Simulation summary

gaseous BMe2(CH2SiMe3), name: dimethyl(trimethylsilylmethyl)borane; G0W0@ωB97X-D3(BJ)//ωB97X-D3(BJ) (remark: not checked against measurements); IE of occupied level 12, numbered from the top with degenerate levels merged 21.6 eV; IE of occupied level 13, numbered from the top with degenerate levels merged 22.0 eV; IE of occupied level 14, numbered from the top with degenerate levels merged 22.8 eV; IE of occupied level 15, numbered from the top with degenerate levels merged 23.2 eV
4H-SiC(11$\bar{2}$0):H surface, neutral O atom on C's site, 1.07 nm² cell; r2SCAN+rVV10 (remark: its k-points omit Γ, so the gap may be too wide); highest occupied level of the slab (with O in the top atomic layer, without that site's H, relative to vacuum) -2.24 eV; lowest unoccupied level of the slab (with O in the top atomic layer, without that site's H, relative to vacuum) -1.99 eV